First-principles data

Within transition-state theory on r2SCAN+rVV10, the reaction [C4H9S]* + HfCl4 → Cl* + [C4H9S]HfCl3 at a full inhibitor layer of butanethiol (bound by BuSH → C4H9S* + ½ H2; 6.1 per nm²) on bare tungsten(110) (supercell area 1.48 nm², p_gas = 10 Pa) (remark: not checked against measurements; from a constrained structure, not a true saddle; the top may be a constrained point on the way into the layer; with estimated vibrations) is found to have a log10 of the prefactor of the reaction from the adsorbed state in s⁻¹ (250 °C) of 11.6 and a log10 of the rate constant of the reaction from the adsorbed state in s⁻¹ (250 °C) of -25.8.

Within optB88-vdW//r2SCAN+rVV10, H2 adsorbed on a full inhibitor layer of 1-hexyne (bound by BuCCH → C6H9* + ½ H2; 5.6 per nm²) on clean TiN(100) surface (supercell area of 1.78 nm²) (remark: r2SCAN+rVV10 missed its lab check on layers' densities and losses) is found to have a molecular adsorption energy (negative if bound) of -0.31 eV.

Within transition-state theory on rev-vdW-DF2//r2SCAN+rVV10, the reaction [C8H18O3P]H* + MoCl5 → [C8H18O3P]MoCl4* + HCl at a full inhibitor layer of octylphosphonic acid (bound by OctPO3H2 → OctPO3H2*; 4.5 per nm²) on a-Al2O3 (7.2 OH/nm²) (supercell area 1.11 nm², p_gas = 10 Pa) (remark: not checked against measurements; a chelated product may be lower; from a constrained structure, not a true saddle; one patch of a glass that a learned potential made; the reference layer relaxed to a lower form; the slab has a lower form; with estimated vibrations) is found to have a log10 of the net rate per site in s⁻¹, ignoring competing reactions (250 °C) of -25.9, a log10 of the net rate per site in s⁻¹, ignoring competing reactions (400 °C) of -20.7 and a log10 of the net rate per site in s⁻¹, ignoring competing reactions (550 °C) of -17.3.

The reaction O-H* + Hf(MeCp)2Me(OMe) → O-Hf(MeCp)2(OMe)* + CH4 (Hf(MeCp)2Me(OMe) = methoxo(methyl)bis(methylcyclopentadienyl)hafnium) on Si(100)-2×1 fully covered by H–Si–Si–OH dimers with the same orientation along the row (supercell area of 1.18 nm²) was studied in r2SCAN+rVV10, where its H-C distance at the transition state (a bond that the reaction forms) equals 1.64 Å, its Hf-O distance at the transition state (a bond that the reaction forms) equals 2.34 Å, its O-H distance at the transition state (a bond that the reaction breaks) equals 1.03 Å, its Hf-C distance at the transition state (a bond that the reaction breaks) equals 2.47 Å and its lower bound on the transition state's imaginary frequency equals 80 cm-1.

The reaction Ru(EtCp)2 → C14H17Ru* + H* (by C-H scission; Ru(EtCp)2 = bis(ethylcyclopentadienyl)ruthenium) at a full inhibitor layer of butyl(dimethylamino)dimethylsilane (bound by SiMe2(nBu)(NMe2) → SiC8H20N* + ½ H2; 1.9 per nm²) on bare ruthenium(0001) (supercell area of 1.57 nm²) was studied in optB88-vdW//r2SCAN+rVV10 (remark: not checked against measurements; the inhibitors move aside, over an unknown barrier), where its reaction energy (from the separated reactants to the adsorbed products) equals -0.31 eV.

The reaction O-H* + Mo(PhEt)2 → O-Mo(PhEt)(PhEt·H)* (Mo(PhEt)2 = bis(ethylbenzene)molybdenum) on OH-terminated a-MoO3 (4.1 OH/nm²) as a model for molybdenum native oxide (supercell area 1.46 nm², p_gas = 10 Pa) was studied in transition-state theory on r2SCAN+rVV10 (remark: this method missed its lab check on sticking probabilities; a higher saddle may lie on the way; a lower path may exist; one patch of a glass that a learned potential made; other bonds change too; with estimated vibrations), where its log10 of the prefactor of the reaction from the adsorbed state in s⁻¹ (250 °C) equals 12.6 and its log10 of the rate constant of the reaction from the adsorbed state in s⁻¹ (250 °C) equals -3.1.

Within transition-state theory on optB88-vdW//r2SCAN+rVV10, the reaction Ru(dmpd)2 → C14H21Ru* + H* (by C-H scission; Ru(dmpd)2 = bis(2,4-dimethylpentadienyl)ruthenium) at a full inhibitor layer of butanethiol (bound by BuSH → C4H9S* + ½ H2; 6.1 per nm²), less one molecule per cell, on bare copper(111) (supercell area 1.48 nm², p_gas = 10 Pa) (remark: not checked against measurements; a higher saddle may lie on the way; a product has no bond to the surface, and might desorb; a surface atom is drawn up, over an unknown barrier; an unconfirmed saddle; with estimated vibrations) is found to have a log10 of the reverse rate constant in s⁻¹ (250 °C) of -1.2.

Within optB88-vdW//r2SCAN+rVV10, the reaction MoO2Br2 → MoOBr2* + O* at a full inhibitor layer of butanethiol (bound by BuSH → C4H9S* + ½ H2; 5.9 per nm²) on bare molybdenum(110) (supercell area of 1.54 nm²) (remark: not checked against measurements; from a constrained structure, not a true saddle; the inhibitors move aside, over an unknown barrier; the top may be a constrained point on the way into the layer) is found to have a transition-state energy (relative to the separated reactants) of 1.67 eV and a shift of the transition-state energy by the inhibitor (inhibited less uninhibited surface, each at its best site) of 6.62 eV.